DFT results

crystal, space group, case, theory, remark, electron band mass [mₑ]
Cd2Zn2Hg2S3Se3, "P1, No. 1", "P1 ordered phase, 75% dissimilar pairs", PBEsol, -, 0.04
Ba3As2O8, "R-3m, No. 166", using the Ba3Nb2O8 cell parameters, TASK, -, 0.51
MgZn4SSe4, "R3m, No. 160", +1.5% (10-10) biaxial strain, r2SCAN, -, 0.15
CdMg7S5Se3, "P3m1, No. 156", -, PBEsol, -, 0.25
YbAsO4, "I4_1/amd, No. 141", uniaxial strain ε = -1.5% along [001], MS0, -, 0.42
In4AlP3As2, "I-4m2, No. 119", -, r2SCAN, -, 0.08
cubic AgTaO3, -, using the KTaO3 cell parameters, LDA, -, 0.32
Sr4Si3O10, "I4/mmm, No. 139", -, PBEsol, -, 0.45
PbHg2STe2, Imm2, on the lattice of PbCd2STe2, PBEsol, doubtful, 0.19
BaAl2O4, "P6_322, No. 182", "+2.4% equibiaxial strain in (0001), other strain components zero", optPBE-vdW, -, 0.44
C6H3F3, C2/c, at 4.5 GPa, HSE06+D3(BJ), -, 2.67
ordered Zn0.5Mg0.5Se, "Cm, No. 8", Cm ordering, PBEsol, -, 0.14
CdClI, P21/m, +2.4% uniaxial strain along [001], LDA, -, 0.29
C6H7IO3, P1, -, LDA, -, 2.08
Tl2NaLaF6, "I4/m, No. 87", -, PBEsol, -, 0.51
Mg3Y2LuN3O3, "C2/m, No. 12", -, AM05, -, 0.22